Computed values

PBEsol run on NbMoTi2O8 (C222), -4.5% biaxial strain in the (001) plane, other dimensions held (remark: doubtful) finished: E_strain = 50.83 meV/atom, avg. in-plane stress (+ = tension) = -14.67 GPa
MACE-MPA-0 (machine-learned potential) run on BaCrS2 (P4/nmm, #129), under biaxial strain of -1.5% in the (001) plane finished: E_strain = 4.472 meV/atom, avg. in-plane stress (+ = tension) = -1.991 GPa
PBEsol run on TaHfC2 (C2/m, #12) finished: DOS within ~0.4 eV of E_F = 0.272 states/eV per atom
PBEsol run on PbGe3O8 (C2/m), +1.6% uniaxial strain along [010], other dimensions held finished: E_strain = 3.254 meV/atom, stress along the uniaxial loading direction (positive for tension) = 6.600 GPa
rVV10 run on V5Se2 (I4/mmm, #139) finished: lowest zone-center optical phonon frequency (negative if imaginary) = 28.93 cm⁻¹
RPA@r²SCAN run on LaZnGa (P63mc, #186) (remark: doubtful: it includes the strain energy of another functional's geometry) finished: E_form = -0.6 eV/atom
r²SCAN run on rock-salt SnSe (Fm-3m), +2.25% biaxial strain in the (111) plane finished: E_strain = 6.051 meV/atom, avg. in-plane stress (+ = tension) = 1.686 GPa
HSE06 run on Ta3In2Se6 (R32, #155) finished: E_form = -0.8 eV/atom
LAK run on ordered Hf0.5Ti0.5TaSi4 (P2, #3) finished: calculated band-gap energy = 0.0 eV
HSE06 run on WSnPtS6 (P3m1, #156) finished: calculated band-gap energy = 0.0 eV
LDA run on LaIrSbO6 (P312, #149), -4.5% (0001) biaxial strain, out-of-plane dimension fixed finished: net magnetic moment μ = 0.1 μB/atom
PBEsol run on PtCo5Ni4 (P3m1) finished: DOS within ~0.2 eV of E_F = 1.141 states/eV per atom, spin polarisation near the Fermi level = -69.63 %, maximum atom-resolved spin moment = 1.772 μB
r²SCAN run on ordered Mg0.5Zn0.5Se (I-42d, #122) finished: calculated band-gap energy = 2.6 eV
rev-vdW-DF2 run on YInCl6 (C2/c, #15) finished: unit cell dimension a = 12.06 angstrom, lattice parameter b = 11.49 angstrom, lattice constant c = 6.599 angstrom, mass density = 3.076 g/cm³, mean nearest-neighbor separation = 2.581 angstrom, β (conventional cell) = 100.4 deg
r²SCAN+SOC run on In3Se (Imm2, #44) finished: volume per atom = 27 Å^3/atom
PET-OMat-S (machine-learned potential) run on SrPt3B (P4mm, #99), at the lattice parameters of CaPt3B finished: elastic stiffness c44 = 43.37 GPa, Voigt-Reuss-Hill Poisson ratio ν_VRH = 0.366, longitudinal sound velocity v_l (polycrystalline) = 4.261 km/s, polycrystalline transverse sound velocity = 1.957 km/s, elastic Debye temperature θ_D = 260.1 K
WC run on MnAl (Pm-3m, #221), uniaxial strain ε = -1.5% along [111] finished: DOS within ~0.2 eV of E_F = 1.019 states/eV per atom, average electron speed at the Fermi level = 2.680 10⁵ m/s, spin polarisation near the Fermi level = -82.61 %, maximum atom-resolved spin moment = 1.806 μB, E_strain = 2.392 meV/atom, stress along the uniaxial loading direction (positive for tension) = -4.223 GPa [expt.: unstrained MnAl (τ, P4/mmm): ordered moment = 1.94 μB (for Mn)]
PBEsol run on UBiTe (P4/nmm) finished: volume per atom = 28 Å^3/atom
HSE06 run on Cu2AgSb (P4/mmm, #123) finished: incompressibility = 98 GPa
r²SCAN0 run on PbZrP2O8 (C2/m, #12), at the lattice parameters of BaZrP2O8 finished: calculated band-gap energy = 6.7 eV
PET-MAD-S 1.6 (machine-learned potential) run on Sr2Au6Pb (Fm-3m, #225) finished: G_H = 11.40 GPa, aggregate Young's modulus Y (VRH) = 32.17 GPa, elastic stiffness c11 = 93.26 GPa, elastic stiffness c12 = 44.43 GPa, elastic stiffness c44 = 6.46 GPa, Voigt-Reuss-Hill Poisson ratio ν_VRH = 0.412
MEAM (force field) run on CoNi5 (P-62m, #189) finished: G_H = 93.36 GPa, aggregate Young's modulus Y (VRH) = 241.2 GPa, elastic stiffness c11 = 334.3 GPa, elastic stiffness c12 = 145.5 GPa, elastic stiffness c13 = 103.2 GPa, elastic stiffness c33 = 365.8 GPa
WC run on Mo3B4 (Immm, #71) finished: DOS within ~0.2 eV of E_F = 0.444 states/eV per atom
rev-vdW-DF2 run on Nb2CS2 (R-3m), +0.8% uniaxial strain along [11-20] finished: DOS within ~0.2 eV of E_F = 0.323 states/eV per atom, E_strain = 0.773 meV/atom, stress along the uniaxial loading direction (positive for tension) = 1.973 GPa